Simulation summary

SevenNet-0 (machine-learned potential) run on HfNi4Ga (space group Cmmm) finished: cell volume per atom = 13 Å³ per atom